Simulation summary

formula	symmetry	case	theory	remark	result
CTi	Fm3̄m	glide on (111) with slip vector 1/6[1̄1̄2]	PBEsol on r²SCAN geometries	not checked against measurements; the energy rises all the way to the end	unstable stacking fault energy (relaxed only along the normal) 2936 mJ/m²
pristine (010) facet of Pnma NiSi (smallest lattice constant b)	-	Cl atom (in Cl3MoO; bonded to Mo, and to Ni of the surface; one of 2 alike) of reacted MoOCl4 (split into Cl3MoO (on Ni and Si) and Cl (on Si)), coverage 0.89 per nm²	r²SCAN+rVV10	the thin slab distorts; the surface is metastable, as it has a lower form; other products may be lower	bond length Cl-Mo 2.44 Å; bond length Cl-Ni (to the surface) 2.29 Å; height above the adsorbate-free surface's top heavy atom 2.3 Å
Ge	Fd-3m	As on Ge's site at the intrinsic stacking fault on (111), charge 0, with its carrier, as in a heavily doped crystal	r²SCAN (VASP)	-	Bader charge of As (on the site nearest the fault plane) -0.4 e; shortest As-Ge distance (on the site nearest the fault plane) 2.508 Å; displacement of As off its site (on the site nearest the fault plane) 0.01 Å; Bader charge of As (far from the fault) -0.4 e; shortest As-Ge distance (far from the fault) 2.506 Å; displacement of As off its site (far from the fault) 0.00 Å
alpha-Al2O3	R-3c	Ru on Al's site, in its lowest form at each charge	DFT (r2SCAN)	not checked against measurements	transition level above valence band (+1/0) 2.16 eV; pressure coefficient of the transition level's height above the valence band (+1/0) 1 meV/GPa; pressure coefficient of the transition level's depth below the conduction band (+1/0) 48 meV/GPa